First-principles data

Calculations on a defect pair of a substitutional Zn impurity at the Al site and a substitutional Ge impurity at the Al site (Zn<sub>Al</sub>–Ge<sub>Al</sub>) in aluminum nitride (charge -1, spin 1/2, about C1 symmetry, nucleus: N with 3 Al at 1.87 to 1.89 Å and 1 Ge at 2.00 Å, 2.0 Å from the atom with the most spin) with r2SCAN on HSE06 geometries (remark: this charge is never the stable one; in a test radical the isotropic part was over 25% off the all-electron value) yield a ¹⁴N isotropic hyperfine coupling constant of 74.3 MHz and an axial part b of the ¹⁴N hyperfine interaction (A∥ = a<sub>iso</sub> + 2b) of 5.45 MHz.